Calculations on Co3O4 (I-4, No. 82) with r2SCAN+U yield a total magnetic moment per atom of 0.43 μB/atom.
With r2SCAN, we obtain for Bi2Li2NaSc (P-3m1, No. 164) a total magnetic moment per atom of 0.00 μB/atom.
Calculations on BiMnO6Ta (P312, No. 149) with r2SCAN+U yield a total magnetic moment per atom of 0.00 μB/atom.
With r2SCAN+rVV10, we obtain for AgBrH3N (P2_1/m, No. 11) a total magnetic moment per atom of 0.00 μB/atom.
With r2SCAN+rVV10, we obtain for GdNaPb2Te4 (I4/mmm, No. 139) a total magnetic moment per atom of 0.00 μB/atom.
With r2SCAN+rVV10, we obtain for Cs2NbSe4Tl (I-42m, No. 121) a total magnetic moment per atom of 0.00 μB/atom.
Calculations on CdHf2O6Sr (Pmn2_1, No. 31) with r2SCAN yield a total magnetic moment per atom of 0.00 μB/atom.
Calculations on F6InNaRb2 (Fm-3m, No. 225) with PBE0 yield a total magnetic moment per atom of 0.00 μB/atom.
With r2SCAN, we obtain for Cr3CsSb5 (Amm2, No. 38) a total magnetic moment per atom of 0.00 μB/atom.
Calculations on Cl12Mg3W2 (P-31m, No. 162) with r2SCAN+rVV10 yield a total magnetic moment per atom of 0.35 μB/atom.
Calculations on Ti2MnRh (Fm-3m) with r2SCAN yield a total magnetic moment per atom of 0.00 μB/atom.
With r2SCAN, we obtain for CrKMo2O8 (P-3m1, No. 164) a total magnetic moment per atom of 0.00 μB/atom.